r²SCAN gives a (100) slab of Mn3Co4Ga (space group #139) (7.9 Å slab) a work function of 4.49 eV. r2SCAN+SOC gives a (101) slab of Zr4AgZn (space group #123) (9.4 Å slab) a density of states within about 0.2 eV of the Fermi level of 1.001 states/eV per atom. GGA-PBEsol predicts that an In-on-Hg substitution (In_Hg) (site 2 of 4) in MgCd2Hg4Te7 (space group #1) (1-in-8 replacement) (remark: doubtful) has a substitution energy of 0.11 eV. r²SCAN predicts that a (010) slab of ZrTi3N2 (space group #38) (10.4 Å slab) has a surface energy of 2.26 J/m2. r²SCAN gives neutral antisite In on the S sublattice (In_S) (4-fold site) in Co4InS8 (space group #216) (calculated in a cell of 26 atoms) a mean outward shift of the defect site's first shell of neighbours of 0.281 Å and a largest shift of a host atom of 0.376 Å. r2SCAN+D4 gives a neutral vacant K site (Va_K) in K2MgCl2I2 (space group #139) (calculated in a cell of 35 atoms) a net spin moment of the cell of 0.957 μB and a largest spin moment on one atom of 0.108 μB. GGA-PBEsol gives Sc3ZnN (space group R-3c) an elastic constant C44 of 58.07 GPa, a Poisson's ratio (Hill average) of 0.248, a longitudinal speed of sound in a polycrystal of 6.818 km/s, a transverse speed of sound in a polycrystal of 3.945 km/s and an elastic Debye temperature of 513.9 K. HSE gives an I-on-Se substitution (I_Se) in Mg2CdZnSe4 (space group #121) (1-in-16 replacement) (remark: doubtful: it includes the strain energy of another functional's geometry) a substitution energy of 2.13 eV.